DFT results

We ran r²SCAN+rVV10 on isolated Cr atom on substrate-free 1H-WSe2 single layer with a same-side Se vacancy pair on nearest-neighbour sites of the upper face (landing site when arriving from above, periodic 79-atom sheet) and found that its HOMO energy relative to the vacuum level on the atom's side is -4.85 eV and its E_LUMO − E_vac (atom side) is -4.23 eV.
When ring-C6 adsorbed on Al/Co-terminated CoAl(110) (ring-C6: a ring of bare carbon atoms) is calculated with r²SCAN+rVV10//rev-vdW-DF2 (remark: the same calculation in rev-vdW-DF2 missed its lab check; the slab's lower magnetic state isn't used), the formation energy (reference species: CH4(g), H2(g)) is 12.38 eV.
When an interstitial In atom in a-SiO2 with an OH:Si ratio of 1:6 (charge state +1, averaged over cells) is calculated with DD-PBE0 on r²SCAN geometries (remark: not checked against measurements; the glass is a bond-switching model), the Em (10 Å, from lowest-energy site) is 1.08 eV.
We ran r²SCAN-D4//PBE0-D3(BJ) on the gas-phase reaction Cu(hfac)(vtms) → Cu(hfac) + SiMe3(vinyl) (hfac: hexafluoroacetylacetonato, vtms: vinyltrimethylsilane) (remark: this method missed its lab check) and found that its BDE_298 is 215.2 kJ/mol.